Relaxed structures from a DFT study of the aqueous equilibrium [Ca(H2O)8]²⁺ + Br⁻ ⇌ [CaBr(H2O)6]⁺ + 2 H2O

They can include metastable forms and fragments. Learned potentials proposed many of the starting structures.

A dissolved species (1 Br, 1 Ca, 12 H and 6 O atoms, charge +1, singlet), relaxed in B3LYP-D4 in a continuum of water:
20
pbc="F F F"
Ca -0.181 0.09 0.142
Br -2.577 1.036 1.807
O 2.07 0.929 0.11
O 0.941 -2.048 0.079
O 0.309 -0.084 -2.221
O 0.467 0.009 2.478
O -0.8 2.258 -0.715
O -2.001 -1.397 -0.402
H 2.551 1.272 0.878
H -0.179 0.411 -2.897
H -2.18 -1.782 -1.274
H -1.426 2.717 -0.129
H 0.981 -0.703 2.891
H 1.851 -2.178 0.388
H -0.321 0.132 3.036
H -2.856 -1.079 -0.067
H 0.487 -2.887 0.255
H -0.199 2.939 -1.054
H 0.541 -0.928 -2.638
H 2.522 1.292 -0.667

A dissolved species (1 Br, 1 Ca, 10 H and 5 O atoms, charge +1, singlet), relaxed in B3LYP-D4 in a continuum of water:
17
pbc="F F F"
Ca 0.438 0.017 0.114
Br 3.168 0.133 0.904
O -1.845 -0.021 -0.571
O -0.369 0.687 2.239
O 0.025 -2.234 0.755
O 0.303 2.265 -0.678
O 0.977 -0.74 -2.065
H -0.025 2.997 -0.132
H 0.234 -3.023 0.233
H 0.15 0.913 3.026
H 0.355 -0.877 -2.797
H -2.472 -0.755 -0.474
H -1.299 0.778 2.499
H 1.855 -0.943 -2.422
H -2.333 0.687 -1.018
H -0.117 -2.55 1.661
H 0.955 2.664 -1.275

A dissolved species with 12 outer waters (1 Br, 1 Ca, 36 H and 18 O atoms, charge +1, singlet), relaxed in B3LYP-D4 in a continuum of water:
56
pbc="F F F"
Ca -0.405 -0.606 -0.11
Br -2.748 0.961 1.574
O 1.536 0.451 0.792
O 1.172 -2.492 -0.379
O 0.649 -0.495 -2.34
O -0.563 -1.864 1.938
O -1.252 1.421 -1.254
O -2.117 -2.013 -0.997
H 1.527 1.104 1.535
H 0.067 -0.187 -3.072
H -2.499 -1.841 -1.899
H -2.029 1.693 -0.734
H 0.364 -1.983 2.249
H 1.648 -2.766 0.42
H -1.027 -1.514 2.733
H -2.888 -2.122 -0.386
H 0.661 -3.289 -0.664
H -0.627 2.194 -1.214
H 1.061 -1.319 -2.643
H 2.062 0.867 0.069
O 1.036 0.148 4.625
H 1.387 0.352 5.505
H 1.161 0.968 4.087
O 2.466 1.499 -1.548
H 1.956 0.804 -2.019
H 3.351 1.559 -1.98
O -0.516 3.552 1.561
H -0.131 3.534 0.656
H -1.22 2.874 1.544
O -0.661 -4.369 -1.152
H -1.293 -3.611 -1.165
H -0.618 -4.682 -2.069
O -1.38 0.597 -3.833
H -1.367 1.274 -4.526
H -1.48 1.073 -2.973
O 0.597 3.373 -1.01
H 1.378 2.806 -1.241
H 0.6 4.112 -1.636
O -1.582 -0.689 4.246
H -2.002 0.014 3.715
H -0.689 -0.337 4.47
O 2.111 -1.627 2.72
H 2.177 -0.977 1.992
H 1.846 -1.077 3.49
O -4.058 -2.08 0.918
H -4.98 -2.06 0.615
H -3.876 -1.167 1.223
O 1.41 2.215 2.879
H 0.7 2.789 2.481
H 2.18 2.789 3.006
O 4.955 1.756 -2.687
H 4.927 1.886 -3.648
H 5.515 0.973 -2.565
O -3.093 -1.503 -3.469
H -2.517 -0.748 -3.741
H -2.88 -2.22 -4.086
